| Crystal | Case | Theory | Remark | Minimum energy thermochemically required for the reaction at 0 K [eV] |
|---|---|---|---|---|
| the gas-phase dissociative electron attachment e⁻ + SiMe2(nPr) → SiMe(nPr)⁻ + CH3 | - | ωB97M-V//ωB97X-D3(BJ) | not checked against measurements | 2.19 |
| gas-phase dissociative ionization e⁻ + CuCp(SMe2) → Cu(SMe2)⁺ + Cp + 2 e⁻ | - | r2SCAN-D4//ωB97X-D3(BJ) | not checked against measurements | 9.24 |
| the gas-phase ion-pair formation e⁻ + SiO2 → SiO⁺ + O⁻ + e⁻ | - | PBE0-D3(BJ)//ωB97X-D3(BJ) | not checked against measurements | 14.33 |
| gas-phase ion-pair formation e⁻ + MoCl2(PMe3) → MoCl(PMe3)⁺ + Cl⁻ + e⁻ | - | PBE0-D3(BJ)//ωB97X-D3(BJ) | not checked against measurements | 6.93 |
| gas-phase dissociative ionization e⁻ + In(allyl)3 → In(allyl)2⁺ + allyl + 2 e⁻ | - | B2GP-PLYP-D3(BJ)//ωB97X-D3(BJ) | not checked against measurements | 7.87 |
| gas-phase dissociative electron attachment e⁻ + EtC≡CEt → CH3CHCCCH2CH3⁻ + H | parent molecule: 3-hexyne | B2GP-PLYP-D3(BJ)//ωB97X-D3(BJ) | not checked against measurements | 3.10 |
| process SnH2Cl(g) + e⁻ → SnHCl⁺(g, rearranged) + H(g) + 2e⁻ | - | CCSD(T)//ωB97X-D3(BJ) | not checked against measurements | 10.11 |
| gas-phase dissociative electron attachment e⁻ + GeCl3(OEt) → GeCl2(OEt) + Cl⁻ | - | PBE0-D3(BJ)//ωB97X-D3(BJ) | not checked against measurements | 0.30 |
| dissociative electron attachment to gas-phase (SiH3)2O yielding H⁻ and SiH2(OSiH3) | - | r2SCAN-D4//ωB97X-D3(BJ) | not checked against measurements | 3.07 |
| electron-impact ion-pair formation from gas-phase RuH2(CO)2 producing RuH2(CO)⁻ and CO⁺ | - | B2GP-PLYP-D3(BJ)//ωB97X-D3(BJ) | not checked against measurements | 14.74 |
| I⁻ formation from gaseous CHF2I by electron-induced ion-pair dissociation, leaving CHF2⁺ | - | r2SCAN-D4//ωB97X-D3(BJ) | not checked against measurements | 7.97 |
| the gas-phase dissociative ionization e⁻ + MoOBr3 → MoOBr2 + Br⁺ + 2 e⁻ | - | ωB97M-V//ωB97X-D3(BJ) | not checked against measurements | 14.25 |
| gas-phase ion-pair formation e⁻ + InEt → In⁺ + C2H5⁻ + e⁻ | - | r2SCAN-D4//ωB97X-D3(BJ) | not checked against measurements | 8.07 |
| gas-phase EI fragmentation LuF3 + e⁻ → [LuF2]⁺ + F + 2e⁻ | - | PBE0-D3(BJ)//ωB97X-D3(BJ) | not checked against measurements | 13.30 |
| dissociative electron attachment to gas-phase MnOBr2 yielding Br⁻ and MnOBr | - | r2SCAN-D4//ωB97X-D3(BJ) | not checked against measurements | -0.33 |
| Cl⁻ formation from gaseous RhCl(PF3) by electron-induced ion-pair dissociation, leaving Rh(PF3)⁺ | - | PBE0-D3(BJ)//ωB97X-D3(BJ) | not checked against measurements; a ground state's spin is unsure | 7.45 |
| dissociative electron attachment to gas-phase GeCl(OH)3 yielding Cl⁻ and Ge(OH)3 | - | B2GP-PLYP-D3(BJ)//ωB97X-D3(BJ) | not checked against measurements | 0.58 |
| gas-phase dissociative electron attachment e⁻ + Au(CNMe) → Au + CNMe⁻ (as loosely held pieces) | CNMe: methyl isocyanide | PBE0-D3(BJ)//ωB97X-D3(BJ) | not checked against measurements | 1.37 |
| gas-phase dissociative ionization e⁻ + CF3C≡CH → CF2CCH + F⁺ + 2 e⁻ | parent molecule: 3,3,3-trifluoropropyne | B2GP-PLYP-D3(BJ)//ωB97X-D3(BJ) | this method's mean absolute error is over its lab check's limit | 22.30 |
| gas-phase EI fragmentation CH2 + e⁻ → [CH]⁺ + H + 2e⁻ | - | CCSD(T)//ωB97X-D3(BJ) | not checked against measurements | 14.87 |
| the gas-phase ion-pair formation e⁻ + SiOI2 → SiI2⁺ + O⁻ + e⁻ | - | ωB97M-V//ωB97X-D3(BJ) | not checked against measurements | 12.70 |
| gas-phase dissociative electron attachment e⁻ + InH2(NEtMe) → InH2⁻ + NEtMe | - | ωB97M-V//ωB97X-D3(BJ) | not checked against measurements | 1.31 |
| gas-phase ion-pair formation e⁻ + GaHMeCl → GaHMe⁺ + Cl⁻ + e⁻ | - | CCSD(T)//ωB97X-D3(BJ) | not checked against measurements | 7.57 |
| e + NbCl → Nb+ + Cl- + e (ion-pair production, gas phase) | - | CCSD(T)//ωB97X-D3(BJ) | not checked against measurements; an atom's spin-orbit lowering may be too small | 7.75 |
| gas-phase ion-pair formation e⁻ + SnMe3(OSiMe3) → SnMe3⁺ + OSiMe3⁻ + e⁻ | - | r2SCAN-D4//ωB97X-D3(BJ) | not checked against measurements | 7.73 |
| the gas-phase dissociative electron attachment e⁻ + MoO(OMe) → Mo(OMe) + O⁻ | - | PBE0-D3(BJ)//ωB97X-D3(BJ) | not checked against measurements | 5.13 |
| gas-phase dissociative ionization e⁻ + TiMeCl → TiCl + CH3⁺ + 2 e⁻ | - | CCSD(T)//ωB97X-D3(BJ) | not checked against measurements | 12.65 |
| gas-phase dissociative ionization e⁻ + SiCl3(OtBu) → SiCl2(OtBu)⁺ + Cl + 2 e⁻ | - | ωB97M-V//ωB97X-D3(BJ) | not checked against measurements | 11.72 |
| gas-phase dissociative electron attachment e⁻ + MoCpMe(CO)3 → MoCp(CO)3⁻ + CH3 | - | PBE0-D3(BJ)//ωB97X-D3(BJ) | not checked against measurements | -0.63 |
| gas-phase dissociative ionization e⁻ + MoCp(OH) → MoCp⁺ + OH + 2 e⁻ | - | PBE0-D3(BJ)//ωB97X-D3(BJ) | not checked against measurements | 11.02 |
| gas-phase dissociative ionization e⁻ + APTES → CH3CH2OSi(CH2CH2CH2)(OCH2CH3)2⁺ (rearranged) + NH2 + 2 e⁻ | parent molecule: (3-aminopropyl)triethoxysilane | r2SCAN-D4//ωB97X-D3(BJ) | not checked against measurements | 9.00 |
| F⁻ formation from gaseous CF3CF2CH3 by electron-induced ion-pair dissociation, leaving CH3CF2CF2⁺ | parent molecule: 1,1,1,2,2-pentafluoropropane | CCSD(T)//ωB97X-D3(BJ) | not checked against measurements | 10.63 |